Computed values

r2SCAN+rVV10 gives RhBr3 (space group C2/m) (at 600 K) a median group velocity of heat-carrying phonons along the direction of highest thermal conductivity of 1.6 km/s and a median τ of heat-carrying phonons along the κ_max direction of 8.8 ps.
r2SCAN+U predicts that SrV2O5 (space group Pmmn) (at 600 K) has a median group velocity of heat-carrying phonons along the direction of highest thermal conductivity of 2.5 km/s and a median τ of heat-carrying phonons along the κ_max direction of 3.5 ps.
r2SCAN predicts that gold phosphide (AuP) (space group Imma) (temperature: 300 K) has a median velocity of phonons carrying heat along the worst-conducting direction of 1.2 km/s and a median lifetime of phonons carrying heat along the worst-conducting direction of 49 ps.
r2SCAN+rVV10 gives strontium aluminum phosphide (Sr3AlP3) (space group Pnma) (temperature: 300 K) a median velocity of phonons carrying heat along the worst-conducting direction of 2.2 km/s and a median lifetime of phonons carrying heat along the worst-conducting direction of 18 ps.